First-principles data

VW2TaS8 in P3m1, neutral O interstitial, 36-atom cell by GGA-PBEsol → N(E) within ~0.4 eV of EF 0.317 states/eV per atom, electron spin polarization in an energy window around EF -12.79 %, net spin magnetisation per cell 2.601 μB, max. atomic spin moment ms 1.050 μB
Ta3W13 in Amm2, Nb substituting for Ta (next to 2 Ta and 6 W), 1 in 6 by r²SCAN → N(E) within ~0.4 eV of EF 0.370 states/eV per atom
LaScGa2 in P4/mmm, #123, substitutional Hf impurity at the La site (Hf(La)), 1 of 8 replaced by HSEsol → N(E) within ~0.4 eV of EF 0.449 states/eV per atom
Nb3Si2 in P4/mbm, Li substituting for Si, 6.25% Li by HSE → N(E) within ~0.4 eV of EF 0.404 states/eV per atom
Zr4AuGa in P4/mcc, #124 by r2SCAN+SOC → N(E) within ~0.4 eV of EF 1.081 states/eV per atom
SrCaAg2 in Pmma by SG4 → N(E) within ~0.4 eV of EF 0.564 states/eV per atom
Mo by WC → N(E) within ~0.4 eV of EF 0.693 states/eV per atom
enargite-type Cu3SbS4, substitutional As impurity at the S site (As(S)) (site 2 of 3), 1 of 16 replaced by r²SCAN → N(E) within ~0.4 eV of EF 0.292 states/eV per atom